First-principles data

1. HfCoPt2 [P4/mmm]: HISS (remark: doubtful) atomic volume 15.3 Å³/atom
2. MAX-phase Zr2InN, uniaxial strain ε = +1.5% along [0001]: BEEF-vdW atomic volume 17.9 Å³/atom
3. ordered Mg0.125Zn0.875O [P3m1], +3% (0001) biaxial strain: r2SCAN meta-GGA atomic volume 12.1 Å³/atom
4. Ga2AlP2As [P-3m1]: SG4 atomic volume 16.9 Å³/atom